{"compound": "bare monoclinic HfO2(-111)", "system": "reaction WCl5 → WCl4* + Cl* (dissociative adsorption), 1.31 nm² cell", "method": "r2SCAN+rVV10", "formed W-O bond length in the final state (FS) [Å]": 1.77, "formed Cl-Hf bond length in the final state (FS) [Å]": 2.40}